With PBEsol, we obtain for LaAuSn (11-20) (No. 186) (7.1 Å thick) a surface energy of 1.16 J/m2.